With hybrid DFT (HSE06), we obtain for Nb incorporated on the Si sublattice in 4H-carborundum (4H polytype, charge 0, spin 1/2, on the quasi-cubic site of Si, about C1 symmetry, nucleus: Nb with 4 C at 2.02 to 2.12 Å, part of the defect and with the most spin) (remark: transition-metal guests' couplings missed their lab check; not fully relaxed; the orbital term is left out, and may be large) a dipolar ⁹³Nb hyperfine coupling T (A∥ = A_iso + 2T) of -74.0 MHz.
Calculations on Nb on Hf's site next to Si on Hf's site in monoclinic HfO2 [P21/c] (charge 0, spin 1/2, about C1 symmetry, nucleus: Nb with 7 O at 2.01 to 2.27 Å, part of the defect and with the most spin) with hybrid DFT (HSE06) (remark: transition-metal guests' couplings missed their lab check; the orbital term is left out, and may be large) yield a dipolar ⁹³Nb hyperfine coupling T (A∥ = A_iso + 2T) of -105 MHz.